Relaxed structures from a DFT study of Ba on Hf's site next to a vacancy of O in HfO2 (P21/c)

They can include metastable forms and reference structures, such as a clean host or a free molecule. Learned potentials proposed many of the starting structures, and made any amorphous part.

A periodic cell (BaHf47O95), relaxed in HSE06:
143
Lattice="-4.2463 10.3485 -5.2284 4.2463 10.3485 5.2284 11.134 -5.1742 -5.2284" pbc="T T T"
Hf 7.803 7.578 -8.914
O 6.183 6.476 -8.055
O 6.498 3.735 -7.912
O 6.683 9.13 -7.741
O 3.405 6.881 -7.031
O 8.525 7.187 -7.041
O 8.49 1.866 -6.924
Hf 5.048 2.784 -6.759
Hf -0.008 7.969 -6.755
Hf 5.193 7.885 -6.743
Ba 7.826 5.039 -6.416
Hf 7.335 0.206 -6.301
Hf 2.217 5.381 -6.325
Hf 2.252 10.539 -6.308
Hf 7.342 10.56 -6.315
O 9.091 -0.837 -6.057
O 3.895 4.282 -6.024
O -1.223 9.419 -5.96
O 3.96 9.446 -6.036
O 9.123 9.589 -6.048
O 10.915 -3.852 -5.381
O 5.749 1.261 -5.359
O 5.758 11.684 -5.362
O 10.957 1.299 -5.342
O 10.989 3.884 -5.27
O 0.641 6.5 -5.341
O 10.816 6.509 -5.307
O 0.648 11.663 -5.332
O 10.907 11.712 -5.333
O 5.72 6.542 -5.234
O 6.113 3.688 -5.079
O 1.128 9.008 -5.128
O 6.299 9.034 -5.12
O 8.068 0.841 -4.407
O 2.944 6.015 -4.426
O -2.164 11.228 -4.406
O 2.958 11.197 -4.421
O 8.087 11.253 -4.436
Hf 4.717 4.963 -4.167
Hf 4.695 10.116 -4.164
Hf 9.787 -0.238 -4.129
O 8.181 6.049 -4.139
Hf -0.441 10.144 -4.148
Hf 9.787 10.135 -4.13
Hf 9.792 15.31 -4.129
Hf 9.866 5.076 -3.91
Hf 12.022 2.346 -3.696
Hf 6.888 2.352 -3.704
Hf 1.834 7.542 -3.739
Hf 6.894 7.52 -3.694
Hf 12.044 7.592 -3.671
Hf 1.777 12.715 -3.709
Hf 6.868 12.727 -3.711
Hf 11.98 12.738 -3.709
O 8.649 3.448 -3.52
O -1.569 13.846 -3.471
O 8.618 -1.718 -3.419
O 3.491 3.463 -3.393
O 3.512 8.621 -3.424
O 8.623 8.657 -3.393
O 3.492 13.781 -3.442
O 8.473 13.879 -3.396
O -1.738 8.806 -3.191
O 5.335 1.249 -2.72
O 10.448 1.276 -2.745
O 0.214 6.409 -2.748
O 5.317 6.418 -2.678
O 10.498 11.545 -2.725
O 0.182 11.597 -2.707
O 5.296 11.596 -2.734
O 5.321 16.779 -2.717
O 10.512 6.47 -2.614
O 5.801 -1.257 -2.498
O 0.697 3.924 -2.507
O 5.829 3.916 -2.495
O 10.959 3.938 -2.486
O 0.703 9.064 -2.539
O 5.793 9.091 -2.501
O 10.95 9.072 -2.476
O 0.73 14.303 -2.507
O 5.767 14.268 -2.503
O 12.755 1.729 -1.851
O 2.533 1.697 -1.807
O 7.646 1.729 -1.797
O 2.497 6.892 -1.819
O 12.809 6.893 -1.802
O 7.611 12.027 -1.833
O 2.483 12.059 -1.804
O 2.515 17.241 -1.809
O 7.596 6.962 -1.723
Hf -0.754 7.774 -1.632
Hf -0.863 2.798 -1.521
Hf 4.259 2.796 -1.538
Hf 9.354 2.797 -1.54
Hf 4.23 7.971 -1.522
Hf 9.334 8.001 -1.488
Hf 4.225 13.136 -1.542
Hf -0.883 13.219 -1.539
Hf 1.328 0.216 -1.081
Hf 1.398 5.337 -1.068
Hf 6.46 5.399 -1.09
Hf 1.291 10.577 -1.095
Hf 6.433 10.554 -1.089
Hf 1.336 15.76 -1.072
Hf 11.612 5.412 -1.023
O 8.204 4.339 -0.851
O 3.097 4.308 -0.804
O 13.301 4.29 -0.785
O 2.98 9.45 -0.793
O 8.158 9.485 -0.775
O 3.046 14.65 -0.804
O 4.889 6.52 -0.099
O 10 6.517 -0.077
O 4.858 11.666 -0.125
O 0.254 3.844 0.109
O 5.391 3.834 0.107
O 10.47 3.845 0.1
O 5.328 9.023 0.111
O 10.493 9.018 0.119
O 0.264 14.216 0.138
O 5.361 14.168 0.099
O 0.263 19.375 0.083
O 7.181 6.026 0.83
O 2.107 6.063 0.804
O 12.321 6.065 0.808
O 2.001 11.194 0.801
O 7.192 11.226 0.795
O 2.116 16.437 0.839
Hf 3.846 4.978 1.092
Hf 8.914 4.969 1.084
Hf 3.77 10.148 1.078
Hf 8.918 10.145 1.088
Hf 3.809 15.28 1.05
Hf 6.02 7.555 1.531
Hf 6.041 12.723 1.531
Hf 11.15 7.56 1.555
O 2.559 8.664 1.803
O 7.722 8.651 1.833
O 2.634 13.797 1.798
O 4.446 6.454 2.516
O 4.453 11.614 2.482
O 4.898 9.106 2.709
Hf 3.35 7.988 3.691

A periodic cell (BaHf47O95, charge -1, net moment 1 μB), relaxed in HSE06:
143
Lattice="-4.2463 10.3485 -5.2284 4.2463 10.3485 5.2284 11.134 -5.1742 -5.2284" pbc="T T T"
Hf 7.797 7.587 -8.926
O 6.15 6.501 -8.093
O 6.468 3.714 -7.947
O 6.678 9.132 -7.747
O 8.521 7.21 -7.056
O 3.398 6.879 -7.036
O 8.487 1.841 -6.942
Hf 5.038 2.777 -6.768
Hf 5.181 7.896 -6.751
Hf -0.011 7.975 -6.751
Ba 7.712 5.087 -6.437
Hf 7.34 0.211 -6.315
Hf 2.208 5.385 -6.323
Hf 2.241 10.542 -6.305
Hf 7.349 10.563 -6.317
O 9.13 9.589 -6.057
O 9.08 -0.854 -6.047
O 3.886 4.287 -6.031
O -1.212 9.439 -5.975
O 3.95 9.442 -6.032
O 10.913 -3.849 -5.394
O 5.747 1.251 -5.366
O 5.756 11.676 -5.361
O 10.922 1.299 -5.33
O 0.631 6.505 -5.342
O 10.871 6.501 -5.331
O 0.648 11.669 -5.338
O 10.913 11.707 -5.333
O 5.696 6.547 -5.24
O 6.08 3.673 -5.071
O 1.118 9.01 -5.108
O 6.299 9.027 -5.128
O 8.061 0.839 -4.411
O 2.926 6.019 -4.42
O -2.173 11.227 -4.404
O 2.959 11.198 -4.422
O 8.082 11.243 -4.428
Hf 4.7 4.964 -4.167
O 8.194 6.039 -4.162
Hf 4.693 10.104 -4.163
Hf 9.787 -0.228 -4.129
Hf -0.456 10.141 -4.13
Hf 9.793 10.132 -4.138
Hf 9.776 15.308 -4.15
Hf 9.88 4.99 -4.008
Hf 6.882 2.345 -3.707
Hf 12.046 2.354 -3.694
Hf 1.798 7.537 -3.715
Hf 6.913 7.497 -3.71
Hf 12.039 7.571 -3.686
Hf 1.777 12.715 -3.713
Hf 6.859 12.719 -3.716
Hf 11.998 12.733 -3.699
O 8.652 3.418 -3.501
O -1.562 13.841 -3.491
O 8.602 -1.706 -3.414
O 3.487 3.462 -3.398
O 3.497 8.62 -3.421
O 8.625 8.651 -3.407
O 3.493 13.786 -3.441
O 8.447 13.886 -3.402
O -1.727 8.771 -3.237
O 5.328 1.247 -2.726
O 10.458 1.271 -2.734
O 0.194 6.436 -2.729
O 5.321 6.412 -2.686
O 10.507 6.446 -2.667
O 10.484 11.536 -2.726
O 0.195 11.608 -2.721
O 5.293 11.59 -2.735
O 5.319 16.779 -2.724
O 5.8 -1.257 -2.493
O 0.693 3.927 -2.505
O 5.825 3.913 -2.495
O 10.951 3.921 -2.477
O 0.686 9.087 -2.504
O 5.797 9.086 -2.511
O 10.953 9.066 -2.486
O 0.731 14.303 -2.514
O 5.764 14.268 -2.501
O 2.53 1.705 -1.808
O 7.64 1.718 -1.798
O 12.772 1.734 -1.819
O 2.5 6.9 -1.81
O 12.802 6.885 -1.811
O 7.605 12.027 -1.834
O 2.496 12.068 -1.811
O 2.517 17.242 -1.808
O 7.599 6.953 -1.735
Hf -0.876 13.207 -1.551
Hf -0.874 2.8 -1.528
Hf 4.25 2.804 -1.537
Hf 9.355 2.792 -1.541
Hf -0.787 7.9 -1.51
Hf 4.239 7.972 -1.532
Hf 9.344 7.986 -1.512
Hf 4.226 13.142 -1.536
Hf 1.329 0.218 -1.085
Hf 1.367 5.364 -1.079
Hf 6.461 5.396 -1.094
Hf 11.594 5.406 -1.057
Hf 6.437 10.544 -1.095
Hf 1.322 10.573 -1.084
Hf 1.339 15.753 -1.073
O 3.086 4.323 -0.822
O 8.191 4.324 -0.843
O 13.298 4.294 -0.798
O 3.04 9.478 -0.807
O 8.165 9.477 -0.79
O 3.053 14.655 -0.803
O 4.893 6.521 -0.105
O 9.992 6.505 -0.101
O 4.88 11.673 -0.127
O 5.384 3.838 0.103
O 10.462 3.839 0.099
O 0.248 3.851 0.105
O 0.211 8.991 0.103
O 5.356 9.017 0.108
O 10.489 9.004 0.114
O 0.263 14.208 0.129
O 5.358 14.177 0.108
O 0.266 19.379 0.073
O 7.184 6.026 0.825
O 2.102 6.058 0.796
O 12.306 6.065 0.789
O 2.057 11.217 0.8
O 7.198 11.222 0.793
O 2.103 16.419 0.829
Hf 3.839 4.981 1.079
Hf 8.913 4.964 1.08
Hf 3.792 10.143 1.078
Hf 8.921 10.137 1.079
Hf 3.805 15.3 1.075
Hf 6.024 7.553 1.529
Hf 11.149 7.556 1.545
Hf 6.038 12.723 1.525
O 2.609 8.65 1.811
O 7.73 8.642 1.826
O 2.627 13.806 1.804
O 4.451 6.452 2.511
O 4.46 11.614 2.478
O 4.929 9.107 2.709
Hf 3.365 7.988 3.697

A periodic cell (BaHf47O95, charge -2), relaxed in HSE06:
143
Lattice="-4.2463 10.3485 -5.2284 4.2463 10.3485 5.2284 11.134 -5.1742 -5.2284" pbc="T T T"
Hf 7.795 7.594 -8.932
O 6.127 6.521 -8.118
O 6.45 3.706 -7.969
O 6.674 9.137 -7.749
O 8.517 7.226 -7.062
O 3.396 6.877 -7.046
O 8.473 1.837 -6.948
Hf 5.033 2.776 -6.772
Hf 5.171 7.906 -6.757
Hf -0.013 7.98 -6.748
Ba 7.651 5.115 -6.45
Hf 7.34 0.217 -6.321
Hf 2.203 5.389 -6.324
Hf 2.231 10.543 -6.3
Hf 7.348 10.565 -6.314
O 9.129 9.588 -6.057
O 9.073 -0.857 -6.044
O 3.881 4.289 -6.034
O -1.208 9.445 -5.973
O 3.941 9.44 -6.028
O 10.916 -3.845 -5.401
O 5.743 1.248 -5.37
O 0.629 6.509 -5.354
O 5.752 11.674 -5.356
O 10.905 1.322 -5.324
O 10.915 6.549 -5.324
O 0.645 11.673 -5.338
O 10.916 11.71 -5.33
O 5.673 6.559 -5.24
O 6.062 3.667 -5.064
O 1.111 9.012 -5.097
O 6.297 9.029 -5.131
O 8.056 0.842 -4.412
O 2.923 6.024 -4.425
O -2.178 11.227 -4.398
O 2.957 11.198 -4.42
O 8.079 11.244 -4.424
Hf 4.689 4.967 -4.165
O 8.188 6.044 -4.178
Hf 4.687 10.097 -4.159
Hf 9.764 15.31 -4.164
Hf 9.788 -0.216 -4.132
Hf 9.855 4.924 -4.085
Hf -0.464 10.136 -4.109
Hf 9.796 10.134 -4.138
Hf 6.874 2.342 -3.705
Hf 12.058 2.353 -3.683
Hf 1.775 7.527 -3.698
Hf 6.917 7.49 -3.716
Hf 12.03 7.559 -3.693
Hf 1.774 12.714 -3.711
Hf 6.852 12.718 -3.717
Hf 12.006 12.73 -3.694
O 8.633 3.411 -3.465
O -1.56 13.84 -3.501
O 8.591 -1.692 -3.413
O 3.483 3.461 -3.401
O 3.492 8.619 -3.418
O 8.624 8.653 -3.412
O 3.491 13.786 -3.441
O 8.43 13.896 -3.404
O -1.724 8.75 -3.258
O 5.322 1.245 -2.728
O 10.457 1.268 -2.724
O 0.241 6.391 -2.746
O 5.324 6.41 -2.688
O 10.51 6.449 -2.686
O 10.47 11.536 -2.725
O 0.198 11.617 -2.727
O 5.29 11.588 -2.735
O 5.318 16.781 -2.732
O 5.797 -1.257 -2.491
O 0.696 3.9 -2.495
O 5.819 3.913 -2.491
O 10.949 3.904 -2.479
O 0.679 9.082 -2.492
O 5.799 9.087 -2.513
O 10.953 9.073 -2.491
O 0.728 14.303 -2.514
O 5.758 14.268 -2.499
O 2.533 1.702 -1.808
O 7.634 1.709 -1.793
O 12.784 1.729 -1.803
O 2.515 6.901 -1.804
O 12.807 6.874 -1.818
O 7.601 12.029 -1.835
O 2.496 12.068 -1.813
O 2.517 17.246 -1.806
O 7.6 6.95 -1.74
Hf -0.88 2.801 -1.531
Hf 4.242 2.811 -1.533
Hf 9.352 2.795 -1.538
Hf 4.236 7.979 -1.534
Hf 9.354 7.974 -1.529
Hf 4.218 13.14 -1.533
Hf -0.873 13.204 -1.549
Hf -0.848 8.018 -1.426
Hf 1.331 0.217 -1.085
Hf 1.342 5.386 -1.093
Hf 6.459 5.397 -1.094
Hf 11.578 5.405 -1.086
Hf 6.44 10.54 -1.095
Hf 1.303 10.568 -1.073
Hf 1.34 15.75 -1.071
O 3.077 4.329 -0.831
O 8.178 4.316 -0.83
O 13.294 4.295 -0.806
O 3.06 9.494 -0.814
O 8.169 9.473 -0.797
O 3.055 14.657 -0.809
O 4.895 6.524 -0.105
O 9.985 6.498 -0.112
O 4.89 11.677 -0.126
O 5.378 3.841 0.103
O 10.457 3.839 0.098
O 0.241 3.862 0.105
O 5.368 9.017 0.108
O 10.487 8.996 0.11
O 0.264 14.228 0.13
O 5.358 14.18 0.112
O 0.266 19.385 0.068
O 0.359 8.981 0.154
O 7.183 6.027 0.826
O 2.099 6.055 0.791
O 12.298 6.069 0.771
O 2.084 11.228 0.802
O 7.201 11.219 0.792
O 2.104 16.413 0.827
Hf 3.831 4.983 1.071
Hf 8.91 4.962 1.081
Hf 3.793 10.141 1.075
Hf 8.921 10.132 1.073
Hf 3.809 15.302 1.088
Hf 6.022 7.553 1.531
Hf 11.149 7.553 1.536
Hf 6.034 12.721 1.526
O 2.64 8.636 1.819
O 7.732 8.64 1.824
O 2.626 13.811 1.808
O 4.454 6.449 2.511
O 4.464 11.605 2.477
O 4.947 9.104 2.713
Hf 3.374 7.989 3.701

A periodic cell (BaHf47O95), relaxed in DD-r2SCAN (22% exact exchange):
143
Lattice="-4.2408 10.328 -5.2028 4.2408 10.328 5.2028 11.0645 -5.164 -5.2028" pbc="T T T"
Hf 7.734 7.566 -8.871
O 6.124 6.461 -8.009
O 6.453 3.737 -7.871
O 6.63 9.118 -7.711
O 3.352 6.89 -6.978
O 8.434 7.208 -6.978
O 8.413 1.883 -6.868
Hf 5.01 2.777 -6.726
Hf -0.027 7.949 -6.724
Hf 5.15 7.866 -6.711
Ba 7.805 5.025 -6.39
Hf 7.278 0.204 -6.27
Hf 2.186 5.367 -6.294
Hf 2.22 10.516 -6.279
Hf 7.286 10.537 -6.286
O 9.043 -0.81 -6.049
O 3.874 4.296 -6.016
O -1.221 9.423 -5.953
O 3.935 9.448 -6.027
O 9.08 9.6 -6.041
O 10.838 -3.843 -5.348
O 5.699 1.264 -5.327
O 10.879 1.295 -5.311
O 0.614 6.489 -5.31
O 10.724 6.491 -5.28
O 0.62 11.643 -5.302
O 5.708 11.662 -5.331
O 10.831 11.688 -5.302
O 10.933 3.873 -5.241
O 5.674 6.532 -5.209
O 6.078 3.683 -5.062
O 1.112 8.987 -5.108
O 6.257 9.013 -5.101
O 7.999 0.818 -4.367
O 2.902 5.982 -4.386
O -2.186 11.181 -4.358
O 2.913 11.155 -4.382
O 8.016 11.205 -4.393
Hf 4.686 4.957 -4.151
Hf 9.728 -0.232 -4.11
O 8.098 6.004 -4.081
Hf -0.449 10.125 -4.13
Hf 4.659 10.099 -4.144
Hf 9.727 10.119 -4.111
Hf 9.734 15.283 -4.107
Hf 9.801 5.065 -3.885
Hf 11.946 2.348 -3.681
Hf 6.842 2.352 -3.688
Hf 1.813 7.528 -3.721
Hf 6.845 7.509 -3.677
Hf 11.969 7.579 -3.653
Hf 1.752 12.693 -3.691
Hf 6.82 12.704 -3.692
Hf 11.907 12.714 -3.692
O 8.61 3.417 -3.519
O -1.555 13.787 -3.476
O 8.58 -1.736 -3.426
O 3.477 3.435 -3.397
O 3.497 8.583 -3.425
O 8.587 8.613 -3.4
O 3.477 13.733 -3.445
O 8.44 13.825 -3.404
O -1.727 8.763 -3.197
O 5.293 1.245 -2.702
O 10.381 1.273 -2.727
O 0.2 6.391 -2.73
O 5.275 6.404 -2.663
O 10.428 11.526 -2.706
O 0.16 11.569 -2.687
O 5.252 11.57 -2.715
O 5.28 16.743 -2.699
O 10.444 6.457 -2.596
O 5.769 -1.252 -2.491
O 0.69 3.916 -2.501
O 5.798 3.91 -2.49
O 10.903 3.933 -2.477
O 0.694 9.047 -2.529
O 5.762 9.076 -2.495
O 10.892 9.061 -2.471
O 5.736 14.241 -2.496
O 0.721 14.276 -2.5
O 2.498 1.716 -1.777
O 7.587 1.747 -1.769
O 12.668 1.751 -1.822
O 2.462 6.9 -1.791
O 12.723 6.902 -1.773
O 7.548 12.03 -1.802
O 2.447 12.056 -1.776
O 2.481 17.226 -1.784
O 7.532 6.977 -1.69
Hf -0.758 7.754 -1.619
Hf -0.865 2.789 -1.513
Hf 4.234 2.788 -1.531
Hf 9.304 2.787 -1.531
Hf 4.206 7.952 -1.515
Hf 9.282 7.983 -1.481
Hf 4.199 13.107 -1.535
Hf -0.887 13.189 -1.53
Hf 1.314 0.212 -1.077
Hf 1.385 5.323 -1.065
Hf 6.424 5.386 -1.088
Hf 1.276 10.549 -1.088
Hf 6.396 10.531 -1.085
Hf 1.322 15.724 -1.069
Hf 11.55 5.398 -1.017
O 8.178 4.355 -0.869
O 3.093 4.323 -0.82
O 13.249 4.306 -0.802
O 2.976 9.453 -0.807
O 8.133 9.494 -0.795
O 3.041 14.641 -0.819
O 4.857 6.509 -0.095
O 9.943 6.508 -0.072
O 4.825 11.646 -0.119
O 0.257 3.832 0.103
O 5.37 3.825 0.1
O 10.423 3.835 0.095
O 5.306 9.004 0.105
O 10.447 8.999 0.112
O 5.339 14.138 0.093
O 0.267 14.181 0.13
O 0.266 19.332 0.078
O 2.081 6.027 0.821
O 7.131 5.991 0.843
O 12.245 6.029 0.825
O 1.969 11.148 0.817
O 7.14 11.179 0.812
O 2.092 16.383 0.853
Hf 3.793 15.251 1.046
Hf 3.828 4.969 1.086
Hf 8.872 4.963 1.079
Hf 3.754 10.131 1.074
Hf 8.877 10.128 1.083
Hf 5.991 7.543 1.52
Hf 11.098 7.549 1.546
Hf 6.012 12.7 1.522
O 2.566 8.624 1.774
O 7.705 8.609 1.8
O 2.638 13.746 1.769
O 4.423 6.438 2.507
O 4.429 11.588 2.476
O 4.887 9.09 2.691
Hf 3.343 7.968 3.673

A periodic cell (BaHf47O95, charge -1, net moment 1 μB), relaxed in DD-r2SCAN (22% exact exchange):
143
Lattice="-4.2408 10.328 -5.2028 4.2408 10.328 5.2028 11.0645 -5.164 -5.2028" pbc="T T T"
Hf 7.729 7.577 -8.88
O 6.09 6.486 -8.044
O 6.418 3.714 -7.906
O 6.624 9.121 -7.715
O 3.345 6.888 -6.982
O 8.431 7.235 -6.991
O 8.408 1.858 -6.885
Hf 4.998 2.77 -6.732
Hf 5.136 7.879 -6.716
Hf -0.03 7.956 -6.717
Ba 7.682 5.076 -6.412
Hf 7.282 0.209 -6.281
Hf 2.177 5.372 -6.289
Hf 2.208 10.519 -6.273
Hf 7.293 10.539 -6.284
O 9.031 -0.827 -6.035
O 3.864 4.3 -6.018
O -1.211 9.442 -5.962
O 3.924 9.444 -6.018
O 9.088 9.6 -6.048
O 10.836 -3.838 -5.358
O 5.696 1.254 -5.331
O 10.846 1.299 -5.294
O 0.605 6.495 -5.308
O 10.784 6.487 -5.3
O 0.62 11.649 -5.305
O 5.704 11.655 -5.326
O 10.837 11.686 -5.298
O 5.65 6.536 -5.212
O 6.044 3.668 -5.051
O 1.102 8.99 -5.086
O 6.256 9.008 -5.106
O 7.992 0.817 -4.368
O 2.885 5.989 -4.377
O -2.194 11.182 -4.353
O 2.914 11.156 -4.379
O 8.011 11.195 -4.383
Hf 9.727 -0.222 -4.106
Hf 4.668 4.957 -4.146
O 8.117 5.997 -4.106
Hf -0.464 10.123 -4.109
Hf 4.656 10.087 -4.14
Hf 9.733 10.117 -4.115
Hf 9.717 15.282 -4.126
Hf 9.818 4.979 -3.983
Hf 6.834 2.345 -3.688
Hf 11.973 2.353 -3.671
Hf 1.775 7.524 -3.693
Hf 6.864 7.486 -3.691
Hf 11.965 7.559 -3.666
Hf 1.753 12.694 -3.692
Hf 6.809 12.696 -3.694
Hf 11.926 12.71 -3.679
O 8.613 3.387 -3.498
O -1.547 13.781 -3.494
O 8.561 -1.722 -3.416
O 3.472 3.435 -3.398
O 3.481 8.584 -3.418
O 8.589 8.609 -3.411
O 3.478 13.739 -3.44
O 8.411 13.834 -3.406
O -1.716 8.732 -3.237
O 5.286 1.243 -2.705
O 10.391 1.268 -2.712
O 0.179 6.419 -2.708
O 5.279 6.399 -2.668
O 10.413 11.517 -2.704
O 0.175 11.582 -2.699
O 5.248 11.564 -2.713
O 5.277 16.744 -2.703
O 10.44 6.433 -2.647
O 5.767 -1.252 -2.484
O 0.686 3.921 -2.495
O 5.793 3.908 -2.487
O 10.894 3.916 -2.466
O 0.679 9.07 -2.493
O 5.767 9.07 -2.502
O 10.895 9.055 -2.478
O 5.733 14.242 -2.491
O 0.723 14.277 -2.504
O 2.495 1.724 -1.775
O 7.58 1.736 -1.768
O 12.685 1.757 -1.785
O 2.466 6.908 -1.778
O 12.717 6.895 -1.78
O 7.542 12.029 -1.801
O 2.461 12.066 -1.78
O 2.483 17.229 -1.779
O 7.537 6.967 -1.703
Hf -0.875 2.793 -1.517
Hf 4.224 2.797 -1.526
Hf 9.304 2.783 -1.529
Hf -0.791 7.884 -1.494
Hf 4.214 7.953 -1.522
Hf 9.293 7.968 -1.503
Hf 4.2 13.114 -1.525
Hf -0.878 13.178 -1.538
Hf 1.316 0.215 -1.077
Hf 1.354 5.351 -1.072
Hf 6.425 5.383 -1.09
Hf 1.308 10.548 -1.076
Hf 6.4 10.522 -1.088
Hf 1.325 15.719 -1.067
Hf 11.531 5.393 -1.048
O 8.162 4.339 -0.856
O 3.081 4.337 -0.834
O 13.246 4.311 -0.812
O 3.036 9.481 -0.818
O 8.138 9.484 -0.805
O 3.047 14.647 -0.814
O 4.86 6.51 -0.097
O 9.935 6.497 -0.093
O 4.846 11.654 -0.117
O 0.251 3.841 0.102
O 5.363 3.829 0.099
O 10.415 3.831 0.097
O 0.221 8.972 0.104
O 5.334 8.998 0.105
O 10.443 8.986 0.109
O 5.337 14.148 0.105
O 0.265 14.175 0.124
O 0.269 19.337 0.071
O 2.076 6.021 0.818
O 7.134 5.992 0.84
O 12.231 6.031 0.807
O 2.029 11.174 0.818
O 7.146 11.177 0.812
O 2.079 16.365 0.846
Hf 3.822 4.972 1.077
Hf 8.872 4.958 1.079
Hf 3.776 10.127 1.076
Hf 8.88 10.121 1.077
Hf 3.789 15.273 1.074
Hf 5.995 7.54 1.522
Hf 11.095 7.545 1.538
Hf 6.009 12.702 1.52
O 2.616 8.61 1.787
O 7.712 8.602 1.798
O 2.632 13.757 1.779
O 4.429 6.436 2.506
O 4.436 11.59 2.475
O 4.918 9.092 2.694
Hf 3.359 7.969 3.683

A periodic cell (BaHf47O95), relaxed in r2SCAN:
143
Lattice="-4.2421 10.3633 -5.2226 4.2421 10.3633 5.2226 11.0983 -5.1817 -5.2226" pbc="T T T"
Hf 7.765 7.588 -8.907
O 6.148 6.481 -8.04
O 6.481 3.748 -7.9
O 6.66 9.15 -7.739
O 3.372 6.914 -7.002
O 8.463 7.235 -7.005
O 8.445 1.891 -6.893
Hf 5.031 2.791 -6.75
Hf 5.176 7.896 -6.735
Hf -0.014 7.981 -6.747
Ba 7.84 5.041 -6.417
Hf 7.304 0.209 -6.297
Hf 2.199 5.391 -6.319
Hf 2.235 10.556 -6.305
Hf 7.31 10.578 -6.312
O 9.071 -0.814 -6.074
O 3.953 9.48 -6.053
O 9.108 9.633 -6.066
O 3.891 4.312 -6.042
O -1.215 9.458 -5.979
O 10.867 -3.855 -5.37
O 5.725 11.703 -5.353
O 5.717 1.269 -5.35
O 10.908 1.298 -5.332
O 10.969 3.884 -5.259
O 0.62 6.512 -5.332
O 10.754 6.513 -5.302
O 0.627 11.683 -5.324
O 10.86 11.73 -5.325
O 5.693 6.552 -5.232
O 6.104 3.698 -5.08
O 1.127 9.017 -5.126
O 6.284 9.042 -5.12
O 8.027 0.821 -4.382
O 2.918 6.002 -4.401
O -2.182 11.22 -4.372
O 2.929 11.193 -4.396
O 8.042 11.243 -4.408
Hf 4.706 4.97 -4.164
Hf 4.679 10.129 -4.159
Hf 9.758 -0.238 -4.124
O 8.126 6.026 -4.097
Hf 9.756 10.148 -4.125
Hf -0.441 10.156 -4.144
Hf 9.764 15.331 -4.121
Hf 9.833 5.078 -3.9
Hf 6.864 2.356 -3.703
Hf 11.978 2.351 -3.697
Hf 1.822 7.55 -3.736
Hf 6.865 7.529 -3.693
Hf 12 7.6 -3.669
Hf 1.761 12.731 -3.707
Hf 6.84 12.742 -3.708
Hf 11.939 12.753 -3.709
O 8.633 3.431 -3.531
O -1.555 13.834 -3.492
O 3.488 13.781 -3.459
O 8.603 -1.743 -3.442
O 3.489 3.447 -3.412
O 3.51 8.612 -3.442
O 8.609 8.642 -3.414
O 8.462 13.872 -3.42
O -1.725 8.79 -3.215
O 5.307 1.249 -2.715
O 10.406 1.277 -2.739
O 0.203 6.412 -2.741
O 5.288 6.426 -2.675
O 0.161 11.61 -2.7
O 5.264 11.609 -2.728
O 10.454 11.564 -2.719
O 5.293 16.8 -2.71
O 10.469 6.479 -2.607
O 5.79 -1.255 -2.499
O 0.698 3.931 -2.508
O 5.818 3.925 -2.498
O 10.937 3.947 -2.483
O 0.704 9.081 -2.537
O 5.784 9.107 -2.503
O 10.925 9.091 -2.477
O 0.731 14.326 -2.508
O 5.756 14.291 -2.503
O 2.508 1.723 -1.781
O 7.609 1.753 -1.774
O 12.702 1.758 -1.827
O 2.473 6.923 -1.795
O 12.757 6.926 -1.776
O 2.457 12.098 -1.782
O 7.57 12.072 -1.806
O 2.491 17.285 -1.788
O 7.555 6.999 -1.695
Hf -0.753 7.782 -1.626
Hf -0.863 2.803 -1.517
Hf 4.248 2.802 -1.536
Hf 9.329 2.802 -1.535
Hf 4.22 7.984 -1.519
Hf 9.307 8.015 -1.484
Hf -0.885 13.237 -1.535
Hf 4.212 13.156 -1.539
Hf 1.317 0.219 -1.082
Hf 1.389 5.345 -1.069
Hf 6.439 5.409 -1.093
Hf 1.28 10.59 -1.094
Hf 6.41 10.572 -1.09
Hf 1.324 15.783 -1.075
Hf 11.576 5.422 -1.022
O 8.194 4.369 -0.872
O 3.1 4.337 -0.825
O 13.279 4.322 -0.807
O 2.984 9.487 -0.814
O 8.15 9.527 -0.8
O 3.047 14.691 -0.823
O 4.864 6.532 -0.097
O 9.961 6.532 -0.073
O 4.833 11.687 -0.121
O 0.261 3.844 0.105
O 5.385 3.837 0.102
O 10.449 3.848 0.098
O 5.322 9.034 0.108
O 10.475 9.03 0.115
O 0.27 14.229 0.132
O 5.355 14.185 0.095
O 0.271 19.399 0.08
O 2.086 6.047 0.827
O 7.148 6.013 0.849
O 12.272 6.048 0.832
O 1.975 11.187 0.821
O 7.157 11.218 0.818
O 2.096 16.438 0.858
Hf 3.838 4.982 1.092
Hf 8.892 4.975 1.086
Hf 3.763 10.161 1.079
Hf 8.898 10.159 1.089
Hf 3.8 15.298 1.051
Hf 6.001 7.564 1.525
Hf 6.022 12.74 1.527
Hf 11.118 7.571 1.55
O 7.718 8.638 1.805
O 2.567 8.655 1.778
O 2.639 13.792 1.774
O 4.426 6.46 2.515
O 4.431 11.627 2.484
O 4.897 9.122 2.703
Hf 3.347 8.001 3.689
